First-principles data

At the r²SCAN with HSE06 band edges level, the C vacancy in Al2 C1 S1 (I-42d, tetragonal) (remark: further charges may be stable) shows an emission width at 300 K (hole capture at charge +1) of 0.46 eV.